First-principles data

HfSnTe4 in I-4, No. 82
functional: DFT-r2SCAN
formation energy from the elements: -0.37 eV/atom

BeZn5Se6 in P3m1
functional: PET-MAD-S 1.6 (machine-learned potential)
formation energy from the elements: -0.86 eV/atom